crystal	space group	functional	result
Na2AgPdCl6	P1	r2SCAN meta-GGA	spacing between the uppermost valence band and the next one of like spin 0.72 eV
inverse spinel nickel aluminate	Imma	r2SCAN+U	mean Ni spin magnetic moment including the spin polarization it induces 2 μ_B